Computed values

According to r2SCAN, Cs2SrNb2O7 (C2/m) has an electron effective mass of 0.59 mₑ.
According to r²SCAN+U, Li4NiO8Pd3 (C2/m, #12) has an electron effective mass of 0.64 mₑ.
According to r2SCAN, K2NiF4-type rubidium tetrafluorozincate has an electron effective mass of 0.49 mₑ.
According to r²SCAN+rVV10, BiPuSe4Tl2 (P2/m, #10) has an electron effective mass of 0.33 mₑ.
According to r2SCAN, BiO5Ra2Rb (Immm, #71) has an electron effective mass of 0.59 mₑ.
At the r²SCAN+rVV10 level, Cs2InSb (Amm2, #38) shows an electron effective mass of 0.85 mₑ.
At the r²SCAN+rVV10 level, C3H6N8O (P2_1/c, #14) shows an electron effective mass of 43.00 mₑ.
According to r²SCAN+rVV10, NaMnScTe3 (Cmcm) has an electron effective mass of 1.40 mₑ.